Simulation summary

formula  space group  case  theory  remark  result
LaInSe2  Amm2  -  r²SCAN with spin–orbit coupling  The undoped crystal's own electrons and holes change the coefficient by 10 μV/K or more up to 10¹⁸ per cm³ at 300 K, up to 10¹⁹ at 600 K and up to 10²⁰ at 900 K, and the second set's often at heavier doping and lower temperature too. Those values hang on the gap, and on giving electrons and holes the same relaxation time. r2SCAN usually makes a gap too narrow. HSE06 gives these bands a gap of 0.32 eV  undoped electrical conductivity over relaxation time at 300 K 0.050 ×10¹⁸ per Ω m s; undoped electrical conductivity over relaxation time at 600 K 0.84 ×10¹⁸ per Ω m s; undoped electrical conductivity over relaxation time at 900 K 2.7 ×10¹⁸ per Ω m s
Ca2MnSbO6  P21/m  -  r²SCAN+U and HSE06  -  static εr 17.7
BiGaS3  Ama2  -  r²SCAN+rVV10 and r²SCAN  -  Froehlich coupling parameter of the electron polaron 0.987; electron polaron binding energy 30 meV; electron polaron mass 0.39 mₑ; Fröhlich α (holes) 1.86; polaron binding energy for holes 57 meV; effective mass of the hole polaron 1.7 mₑ
GaAl4P5  Imm2  -  DFT (r2SCAN)  -  single-crystal elastic constant C44 67.7 GPa; single-crystal elastic constant C55 67.7 GPa; single-crystal elastic constant C66 36.2 GPa
Sr6MnIn(BO3)6  P-1  -  r²SCAN+U  -  Sr RMS displacement per axis at 0 K 0.040 Å; Mn RMS displacement per axis at 0 K 0.038 Å; In RMS displacement per axis at 0 K 0.033 Å; B RMS displacement per axis at 0 K 0.052 Å; O RMS displacement per axis at 0 K 0.058 Å
ScCrS3  R-3  T/K = 600  DFT (r2SCAN)  -  50% thermal conductivity accumulation frequency at 100 nm grain size 90 cm^-1; 90% thermal conductivity accumulation frequency at 100 nm grain size 218 cm^-1
CuAuSn  I4/mmm  -  PBEsol with spin–orbit coupling  -  ħω_p,a 7.7 eV; ωp (E ∥ c) 5.4 eV
alpha-CsSO2F  Pnma  -  hybrid DFT (HSE06)  -  optical dielectric constant 2.25; optical refractive index 1.50; birefringence δ 0.055; normal-incidence reflectivity from ε∞ 0.040; electronic dipole polarizability 7.41 Å³ per formula unit